At the AM05 level, S$_{\mathrm{Se}}$ in YBiSe [P4/nmm] (25% S) (remark: doubtful: the k-mesh, or the interpolation on it, may be too coarse) shows a density of states within about 0.4 eV of the Fermi energy of 0.226 states/eV per atom.